- SiC (space group P6_3mc), struck Si lattice atom, polytype 4H, site: one of the inequivalent positions, coordination: 4 C, cell: 192 atoms at 0 K, recoil direction: [0.83 -1 0.17 -0.06], angle to bonded-neighbor direction: 51°, impact parameter: 0.6 Å to C lying 3.6 Å ahead: r2SCAN molecular dynamics farthest excursion of the struck atom (after a recoil of 35.7 eV) 2.47 Å, farthest excursion of the struck atom (after a recoil of 42.8 eV) 2.80 Å, farthest excursion of the struck atom (after a recoil of 46.9 eV) 3.11 Å, farthest excursion of the struck atom (after a recoil of 51.4 eV) 4.52 Å
- AlN (space group P6_3mc), struck N lattice atom, hexagonal wurtzite lattice, struck atom bound to 4 aluminum atoms, cell of 192 atoms at 0 K, knocked in the [0.19 0.81 -1 0.17] direction, 14° from heading straight for a bonded atom, initial line of flight missing the aluminum atom 1.8 Å ahead by 0.4 Å: r2SCAN molecular dynamics farthest excursion of the struck atom (after a recoil of 11.9 eV) 0.78 Å, farthest excursion of the struck atom (after a recoil of 14.3 eV) 0.83 Å, farthest excursion of the struck atom (after a recoil of 17.2 eV) 0.84 Å, farthest excursion of the struck atom (after a recoil of 20.6 eV) 1.00 Å, farthest excursion of the struck atom (after a recoil of 24.8 eV) 1.26 Å, farthest excursion of the struck atom (after a recoil of 29.7 eV) 1.62 Å
- HfO2, struck O lattice atom, monoclinic baddeleyite structure, axes a < b < c, β = 99°, bonded to 3 Hf, 192-atom cell at 0 K, kicked about 3° off the line of one of its bonds, towards that neighbour, 3° from pointing at a bonded neighbour, 68° from the c axis, on a line that passes 0.1 Å from the Hf atom 2.0 Å ahead: r2SCAN molecular dynamics (remark: the pseudopotentials are a few % off in the closest collision) farthest excursion of the struck atom (after a recoil of 32.6 eV) 1.87 Å, farthest excursion of the struck atom (after a recoil of 35.7 eV) 2.43 Å
- Si3N4, struck N lattice atom, β-Si3N4, PKA on a threefold axis and bonded to 3 Si, 182-atom supercell, 0 K, recoil direction ~3° from [-1010], 50° from the direction to a bonded neighbor, impact parameter 1.3 Å with the Si atom 1.1 Å ahead: r2SCAN molecular dynamics farthest excursion of the struck atom (after a recoil of 24.8 eV) 3.13 Å